Simulation summary

## trigonal Al2 Mg1 Pt2 Y1 in P-3m1
hybrid DFT (HSE06) results
density of electronic states g(E) within roughly 0.2 eV on either side of the Fermi level: 0.396 states/eV per atom

## cubic Co1 Mg1 in Pm-3m
r2SCAN+SOC results
density of electronic states g(E) within roughly 0.2 eV on either side of the Fermi level: 1.860 states/eV per atom
largest atomic spin magnetic moment: 1.393 Bohr magnetons
magnitude of the largest atomic orbital magnetic moment: 0.152 Bohr magnetons

## tetragonal Hf1 In1 Zr1 in P4/nmm, (110) in-plane biaxial strain of -3.6%
BEEF-vdW results
density of electronic states g(E) within roughly 0.2 eV on either side of the Fermi level: 0.830 states/eV per atom
total energy per atom referenced to zero strain: 46.43 meV/atom
average of the two in-plane principal stresses (tension taken as positive): -9.478 GPa

## cubic Ca1 Cs2 F6 Na1 in Fm-3m, under 6 GPa
hybrid DFT (HSE06) results
density of electronic states g(E) within roughly 0.2 eV on either side of the Fermi level: 1.435 states/eV per atom

## orthorhombic Ir2 Pt1 in Immm
AM05 results
density of electronic states g(E) within roughly 0.2 eV on either side of the Fermi level: 1.201 states/eV per atom
average band velocity magnitude at EF: 4.750 10⁵ m/s

## cubic Ge1 Ti3 in Pm-3n, using the Ti3Sn cell parameters
PBEsol+SOC results
density of electronic states g(E) within roughly 0.2 eV on either side of the Fermi level: 1.733 states/eV per atom
largest atomic spin magnetic moment: 0.000 Bohr magnetons

## rhombohedral Ge1 Ni1 Sb1 in R-3m
hybrid DFT (HSE06) results
density of electronic states g(E) within roughly 0.2 eV on either side of the Fermi level: 0.270 states/eV per atom

## tetragonal Pt2 Sc1 Si2 in I4/mmm, using the ScNi2Si2 cell parameters
hybrid DFT (HSE06) results
density of electronic states g(E) within roughly 0.2 eV on either side of the Fermi level: 0.325 states/eV per atom

## tetragonal Ge1 Hg1 In2 Sr1 in I4mm, (110) in-plane biaxial strain of -1.6%
hybrid DFT (HSE06) results
density of electronic states g(E) within roughly 0.2 eV on either side of the Fermi level: 0.222 states/eV per atom
total energy per atom referenced to zero strain: 2.615 meV/atom
average of the two in-plane principal stresses (tension taken as positive): -0.943 GPa

## Sr2NbO4 in I4/mmm, at 20 GPa
TM results
density of electronic states g(E) within roughly 0.2 eV on either side of the Fermi level: 0.351 states/eV per atom

## cubic Cu1 Ga1 Rh1 Ti1 in F-43m, (111) in-plane biaxial strain of +2.4%
DFT (PBEsol) results
density of electronic states g(E) within roughly 0.2 eV on either side of the Fermi level: 0.812 states/eV per atom
average band velocity magnitude at EF: 2.768 10⁵ m/s
total energy per atom referenced to zero strain: 14.66 meV/atom
average of the two in-plane principal stresses (tension taken as positive): 6.903 GPa

## Cs2NaCdF6 in Fm-3m, +3.6% biaxial strain in the (001) plane
MS1 results
density of electronic states g(E) within roughly 0.2 eV on either side of the Fermi level: 0.890 states/eV per atom
total energy per atom referenced to zero strain: 7.002 meV/atom
average of the two in-plane principal stresses (tension taken as positive): 1.811 GPa

## cubic Ag4 Mg1 Sn1 in F-43m, using the MgCu4Sn cell parameters
HISS+SOC results
density of electronic states g(E) within roughly 0.2 eV on either side of the Fermi level: 0.102 states/eV per atom

## orthorhombic manganese phosphide (MnP) in Cmcm
DFT (r2SCAN) results
density of electronic states g(E) within roughly 0.2 eV on either side of the Fermi level: 0.665 states/eV per atom
average band velocity magnitude at EF: 2.063 10⁵ m/s

## orthorhombic Cu1 Mg4 Sc4 Zn1 in Cmmm
hybrid DFT (HSE06) results
density of electronic states g(E) within roughly 0.2 eV on either side of the Fermi level: 0.558 states/eV per atom

## hexagonal Al1 C2 In1 Nb4 in P-6m2
DFT (r2SCAN) results
density of electronic states g(E) within roughly 0.2 eV on either side of the Fermi level: 0.424 states/eV per atom

## orthorhombic Mo1 N2 W2 Zr1 in Amm2
DFT (r2SCAN) results
density of electronic states g(E) within roughly 0.2 eV on either side of the Fermi level: 0.562 states/eV per atom
isotropically averaged Drude plasma energy: 2.651 eV
orientation-averaged ρλ product: 22.81 10⁻¹⁶ Ω m²

## orthorhombic In1 Li1 Sc2 in Cmcm
hybrid DFT (HSE06) results
density of electronic states g(E) within roughly 0.2 eV on either side of the Fermi level: 0.390 states/eV per atom
Voigt–Reuss–Hill shear modulus: 37.00 GPa
VRH Young's modulus: 91.52 GPa
VRH Poisson's ratio: 0.237
longitudinal sound velocity vl (polycrystalline): 5.132 km s⁻¹
isotropic aggregate VS: 3.014 km s⁻¹

## cubic Cl6 Tl2 W1 in Fm-3m
DFT (r2SCAN) results
density of electronic states g(E) within roughly 0.2 eV on either side of the Fermi level: 1.191 states/eV per atom

## tetragonal Ir1 Ni1 in P4/mmm
HSE03 results
density of electronic states g(E) within roughly 0.2 eV on either side of the Fermi level: 0.754 states/eV per atom
average band velocity magnitude at EF: 6.048 10⁵ m/s

## tetragonal As2 Ba1 Ni1 Ru1 in I-4m2
HSEsol+SOC results
density of electronic states g(E) within roughly 0.2 eV on either side of the Fermi level: 0.445 states/eV per atom

## ScLiGa2 in R-3m
MS-PBEl results
density of electronic states g(E) within roughly 0.2 eV on either side of the Fermi level: 0.339 states/eV per atom
average band velocity magnitude at EF: 5.687 10⁵ m/s

## Hf3TiCN3 in Pmm2
optB88-vdW results
remark: doubtful: the k-mesh, or the interpolation on it, may be too coarse
density of electronic states g(E) within roughly 0.2 eV on either side of the Fermi level: 0.325 states/eV per atom

## tetragonal B1 C1 La4 Ni2 Zn2 in I4/mmm
TM results
density of electronic states g(E) within roughly 0.2 eV on either side of the Fermi level: 0.774 states/eV per atom

## orthorhombic SrCuO2, under 5 GPa
mTASK results
density of electronic states g(E) within roughly 0.2 eV on either side of the Fermi level: 0.154 states/eV per atom

## Hf3TiC2N2 in Pmm2
r2SCAN+rVV10 results
density of electronic states g(E) within roughly 0.2 eV on either side of the Fermi level: 0.210 states/eV per atom

## orthorhombic Mo4 Nb1 Si1 in Amm2, -1% uniaxial strain parallel to [001]
DFT (PBEsol) results
density of electronic states g(E) within roughly 0.2 eV on either side of the Fermi level: 0.812 states/eV per atom
total energy per atom referenced to zero strain: 1.046 meV/atom
uniaxial stress (tension positive): -2.195 GPa

## HfAu2 in I4/mmm
hybrid DFT (HSE06) results
density of electronic states g(E) within roughly 0.2 eV on either side of the Fermi level: 0.355 states/eV per atom
average band velocity magnitude at EF: 3.268 10⁵ m/s

## trigonal Pt3 S1 Se4 Te1 in P3m1, (0001) in-plane biaxial strain of -1%
HSE06+D3(BJ) results
remark: doubtful: it relaxed to a cell whose proportions differ from the given one's by over 8%
density of electronic states g(E) within roughly 0.2 eV on either side of the Fermi level: 0.202 states/eV per atom
total energy per atom referenced to zero strain: 2.436 meV/atom
average of the two in-plane principal stresses (tension taken as positive): -2.130 GPa

## orthorhombic Mo4 Ta1 W1 in Cmmm
AM05 results
density of electronic states g(E) within roughly 0.2 eV on either side of the Fermi level: 0.483 states/eV per atom

## AuCuZnAl in P4mm
MS-PBEl results
density of electronic states g(E) within roughly 0.2 eV on either side of the Fermi level: 0.235 states/eV per atom
average band velocity magnitude at EF: 10.25 10⁵ m/s

## tetragonal Lu2 Mg1 Zn1 in P4/mmm, using the MgLa2Zn cell parameters
DFT (PBEsol) results
density of electronic states g(E) within roughly 0.2 eV on either side of the Fermi level: 0.923 states/eV per atom
average band velocity magnitude at EF: 3.070 10⁵ m/s
isotropically averaged Drude plasma energy: 3.805 eV
ωp (basal plane): 3.819 eV
intraband plasma energy for polarisation parallel to the c axis: 3.778 eV
orientation-averaged ρλ product: 14.13 10⁻¹⁶ Ω m²